Simulation summary

Crystal & System & Theory & Remark & Wall energy [mJ/m²] & Barrier for the whole wall to move one step (with oxygen crossing the cation plane) [mJ/m²] & Change in polarization across the wall (with oxygen crossing the cation plane) [μC/cm²] \\
\hline
180° domain wall on (100) in polar orthorhombic (Pca21) ZrO2 & with the tetragonal pattern reversed and the polar layers in register, strained across the polar axis by 0% along a and +3% along b & DFT-PBEsol & not checked against measurements & 279.9 & 17.7 & 135.2 \\